DFT results

PBE+D3(BJ) run on monoclinic YTaCl8 (P2, #3) finished: enthalpy of formation = -1.77 eV/atom
DFT-r2SCAN run on trigonal ordered Ta0.75Nb0.25S2 (P-3m1, #164) (remark: doubtful: it includes the strain energy of another functional's geometry) finished: enthalpy of formation = -1.17 eV/atom
DFT-PBEsol run on tetragonal rutile tin dioxide finished: enthalpy of formation = -1.70 eV/atom; vs lab value: formation enthalpy = -138.8 kcal/mol (rutile)
DFT (LDA) run on monoclinic ZrSn2GeSi2N8 (Pm, #6) (remark: doubtful: it includes the strain energy of another functional's geometry) finished: enthalpy of formation = -0.72 eV/atom
DFT (LDA) run on BiNbTe4 (Pmn21) (remark: doubtful: it includes the strain energy of another functional's geometry) finished: enthalpy of formation = -0.19 eV/atom
LAK run on Hf3W3C5 (Cm) (remark: doubtful: it includes the strain energy of another functional's geometry) finished: enthalpy of formation = -0.47 eV/atom
MACE-MPA-0 (machine-learned potential) run on trigonal ordered Cd0.5Mg0.5S0.5Se0.5 (P3m1, #156) finished: enthalpy of formation = -0.98 eV/atom
PET-OMAD-S (machine-learned potential) run on rock-salt magnesium selenide finished: enthalpy of formation = -1.27 eV/atom; vs lab value: formation enthalpy = -272 kJ/mol (NaCl type (B1), 298 K)